Computed values

formula & symmetry & case & functional & remark & result \\
\hline
F on N's site in a stack of amorphous HfO2 between TiN(001) electrodes & - & electrode termination layer at interface 1, number of Ti neighbours = 5, sheet density 8.6×10¹³/cm² & DFT (PBEsol) & one site in one model; only its sign was checked against measurements & shift of the electron barrier (positive if the effective work function rises) -0.06 eV \\
amorphous In-Ga-O with In:Ga = 1:5 & - & Ga atom (bonded to 4 O; 3.70 Å from the defect) at interstitial H (charge -1; as H on metal; nearest metals Ga at 1.6 Å, Ga at 2.9 Å, In at 3.4 Å, In at 3.4 Å and Ga at 3.5 Å) & HSE06 on r²SCAN geometries & such values missed their lab check; a learned potential made the glass; usually not the lowest form at this charge & quadrupole coupling C_Q of ⁷¹Ga 11.8 MHz \\
Al2Au & No. 225 & Cd-for-Al substitution (Cd_Al) & DFT (r2SCAN) & - & Bader charge of Cd 0.27 e; magnetic moment of Cd 0 μB; relaxation volume 7.1 Å³; shortest Cd-Au distance 2.73 Å; shortest Cd-Al distance 3.01 Å \\
monoclinic HfO2 & P21/c & W on Hf's site next to interstitial H, charge +1, spin 1, about C1 symmetry, nucleus: Hf with 7 O at 2.04 to 2.25 Å, 3.36 Å from the atom with the most spin, the higher in isotropic coupling's size of 2 such & DD-PBE0 on HSE06 geometries & - & net spin on the atom (in its Voronoi cell) 0.005 electrons \\
cubic SiC (3C, F-43m) with 3.12% of the carbon atoms replaced by sulfur (1.5×10²¹ cm⁻³) & - & periodic dopants in charge state q = 0, undoped lattice parameters from r2SCAN, w/o SOC & LAK on r²SCAN geometries & not checked against measurements & shift on doping of the lowest level into which the conduction band edge splits -0.675 eV; spectral weight of the lowest level into which the conduction band edge splits 32 %; shift on doping of the second-lowest level into which the conduction band edge splits -0.051 eV; spectral weight of the second-lowest level into which the conduction band edge splits 66 % \\
decomposition of adsorbed SiF2I2 to adsorbed SiFI2 and adsorbed F on silicon-terminated HfSi(210) (indexed with b < c < a) & - & - & r²SCAN+rVV10//rev-vdW-DF2 & the same calculation in rev-vdW-DF2 missed its lab check; it probably has a faster way to split & energy of the transition state relative to the gas-phase reactant -0.98 eV \\
gas-phase dissociative ionization e⁻ + SeCl(SMe) → SeCl + SMe⁺ (rearranged) + 2 e⁻ & - & - & B2GP-PLYP-D3(BJ)//ωB97X-D3(BJ) & not checked against measurements & thermochemical threshold energy at 0 K 10.31 eV \\
outward diffusion of B at the Si-terminated tetragonal WSi2(112) surface & - & 1.2 B atoms/nm², from its most stable site 2.15 to 4.3 Å deep to that up to 2.15 Å deep & r²SCAN+rVV10 on rescaled rev-vdW-DF2 geometries & not checked against measurements; a lower route may have been missed; the saddle leads to a state with a displaced host atom & overall barrier (without zero-point energy) 0.97 eV \\
gaseous Te(NH2)(NHtBu) & - & name: amido(tert-butylamido)tellurium & binary-encounter-Bethe (BEB) theory on Hartree-Fock orbitals with an ωB97M-V threshold & not checked against measurements & total electron-impact ionization cross section at 10 eV 0.702 Å²; total electron-impact ionization cross section at 12 eV 1.61 Å²; total electron-impact ionization cross section at 15 eV 3.59 Å²; total electron-impact ionization cross section at 20 eV 7.86 Å²; total electron-impact ionization cross section at 30 eV 14.1 Å²; total electron-impact ionization cross section at 50 eV 19.1 Å² \\
H adatom on Hf(0001) & - & - & transition-state theory on r²SCAN+rVV10 with PBEsol's prefactor & this method missed its lab check on barriers; the slab's magnetism may be an artefact & rate per path of hopping in the easiest direction (25 °C) 6.1e+07 s⁻¹; rate per path of hopping in the easiest direction (100 °C) 7.5e+08 s⁻¹; rate per path of hopping in the easiest direction (250 °C) 1.4e+10 s⁻¹; rate per path of hopping in the easiest direction (400 °C) 6.8e+10 s⁻¹ \\
the aqueous equilibrium [Pd(C2O4)(H2O)2] ⇌ [Pd(C2O4)(OH)(H2O)]⁻ + H⁺ & - & ligand, in any protonation state: oxalate & ωB97M-V/SMD//B3LYP-D4 with no outer waters and a literature proton hydration energy & this method missed its lab check; the method's mean absolute error on like measurements is 4.1 log units & pKa at 25 °C 4.3; standard Gibbs energy of reaction at 25 °C 24.4 kJ/mol \\
Al7N8Sc & No. 8 & vanadium-for-Al substitution, ordered alloy, Wyckoff position 2a, coordinated by 4 N at an average distance of 1.91 Å & hybrid DFT (HSE06) & less sure for a partly filled d or f shell; the host's gap may be too narrow; this method missed its lab check & transition level above valence band (+2/+1) 1.43 eV; transition level below conduction band (+2/+1) 3.91 eV; transition level above valence band (+1/0) 2.46 eV; transition level below conduction band (+1/0) 2.89 eV; transition level above valence band (0/-1) 4.27 eV; transition level below conduction band (0/-1) 1.08 eV \\
non-crystalline In–Ga–Zn oxide with [In]:[Ga]:[Zn] = 2:1:3 & - & Ga atom (bonded to 4 O; 2.69 Å from the defect) at interstitial H (charge -1; as a hydroxyl; nearest metals Zn at 2.3 Å, Zn at 2.4 Å, Ga at 2.7 Å, Zn at 2.9 Å and Ga at 3.0 Å) & DFT (r2SCAN) & not checked against measurements; a learned potential made the glass; it may ionize in a larger cell; metals trap two of the electrons, and in HSE06 such forms are almost never as stable as charge +1; without the cell's charged background, about 0.2 eV higher per unit of positive charge; with the core hole its sign may differ & initial-state Ga 1s binding-energy shift (relative to its element's mean in the defect-free film) -0.25 eV; initial-state Ga 1s binding-energy shift (relative to the same atom without the defect) -0.11 eV \\
S-covered Rh(100) at a coverage of 0.9 S atoms/nm², starting from the clean surface & - & 1.15 nm² supercell & r²SCAN+rVV10 & its electronic state is in doubt & number of broken back bonds in the cell 0 \\
the aqueous oxidation of the In-As bond of InCl2(H2O)-AsH2 (a cluster model of InAs) by H2O2 & - & 3 further explicit waters, etchant at 1 mol/L, multistep oxidation & ωB97M-V/C-PCM//B3LYP-D4 & this method missed its lab check; includes the metal's uptake of water; the metal may hold too few waters & Gibbs energy of the intermediate relative to the separated reactants (with the bond whole and no new group other than water on the metal after the oxidant has split, 25 °C) -260.7 kJ/mol \\
MoP & No. 187 & isolated 3.02 nm thick (0001) slab, conduction along [1-100] at 300 K, ordered array of 5.5 nitrogen adatoms per nm² on the upper face of 19 atomic layers ending in molybdenum on both sides & RPBE on rescaled r²SCAN geometries & not checked against measurements & ballistic conductance per width 20.4 G₀/nm; ballistic conductance per cross-sectional area 0.519 ×10¹⁵ S/m²; ratio to the bulk's ballistic conductance per area 0.869; ratio to the bulk's conductivity (at the same constant relaxation time) 0.573; ratio to the clean film's ballistic conductance (along the same crystal direction) 0.861 \\